In2Ga2AlP5 (Imm2)
functional: LDA
me*: 0.12 mₑ

niobium phosphide (I41md), V_P^0 defect, 36-atom supercell at +1% equibiaxial strain parallel to (001), P-rich growth conditions
functional: r²SCAN
remark: doubtful
E_f: 4.26 eV

CaPd2Si2 (I4/mmm), Ge_Si defect, on 1 of 10 sublattice sites
functional: GGA-PBEsol
density of states within about 0.4 eV of the Fermi energy: 0.512 states/eV per atom

WAlN2(11-20) surface (P3m1), d_slab = 6.0 Å
functional: GGA-PBE
E_vac − E_CBM: 3.49 eV

InAl3O6 (R3)
functional: r2SCAN+D3(BJ)
calculated largest Eg near the Fermi energy: 4.516 eV
calculated electronic gap between occupied and empty levels: 4.516 eV

Al2BAs3 (P3m1), V_Al^0 defect (site 1 of 2), periodic cell with 24 atoms
functional: GGA-PBE
remark: doubtful
net spin magnetization integrated over the cell: 0.204 μ_B
maximum spin magnetic moment on a single atom: 0.043 μ_B

dhcp Pd (P63/mmc)
functional: GGA-PBEsol
remark: doubtful
density of states within about 0.4 eV of the Fermi energy: 1.630 states/eV per atom

corundum-type gallia(0001) surface, d_slab = 9.0 Å
functional: GGA-PBEsol
surface energy σ: 1.10 J/m^2

palladium monosilicide(001) surface (P213), d_slab = 7.3 Å
functional: GGA-PBE
density of states within about 0.2 eV of the Fermi energy: 0.339 states/eV per atom

Mg4IBr7, 2D form
functional: LDA
remark: doubtful: the cell and its end members may not have kept one structure
enthalpy of mixing from the two-dimensional end members MgI2 and MgBr2 of the same structure type: 4.440 meV per atom

ScAlN2(010) surface (Pna21), d_slab = 13.7 Å
functional: HSE
calculated lowest direct bandgap: 3.670 eV

In2SSe, sheet
functional: HSE06@PBE
remark: doubtful
E_vac − E_VBM: 6.73 eV

A15 Mo3Si (Pm-3n)
functional: MS2
density of states within about 0.4 eV of the Fermi energy: 0.464 states/eV per atom

Ni3Al4(001) surface (C2/m), d_slab = 4.5 Å
functional: GGA-PBEsol
E_vac − EF: 4.51 eV

ThCr2Si2-type BaPd2As2(100) surface, d_slab = 4.5 Å
functional: PW91
remark: doubtful: it includes the strain energy of another functional's geometry
surface energy σ: 0.66 J/m^2

Cd2ZnSeTe2 (Imm2)
functional: GGA-PBEsol
directional harmonic mean hole mass ⟨1/mh*⟩⁻¹: 0.142 mₑ